formula, system, theory, remark, result
low-density amorphous InGaZnO₄ (5.24 g/cm³), "O atom (bonded to 2 Ga and 1 Zn; 2.44 Å from the defect) at an O vacancy with one H 2.5 Å away (charge -1; as H on metal; the missing O was bonded to 2 In and 2 Zn; the metals nearest to the vacant site are In at 1.7 Å, Zn at 1.8 Å, In at 2.1 Å, Zn at 2.3 Å and Ga at 3.4 Å)", HSE06 on r2SCAN geometries, "such values missed their lab check; a learned potential made the glass; it may ionize in a larger cell; metals trap two of the electrons, and in HSE06 such forms are almost never as stable as charge +1", ¹⁷O NMR quadrupolar coupling parameter C_Q 6.19 MHz
"amorphous multicomponent oxide with In, Ga and Zn cations in a mole ratio of 1:1:2", "O atom (bonded to 2 In and 1 Ga at 1.83 to 2.29 Å), pristine, quenched model 8", r2SCAN, such values missed their lab check; a learned potential made the glass, ¹⁷O NMR quadrupolar coupling parameter C_Q 4.78 MHz; ηQ 0.56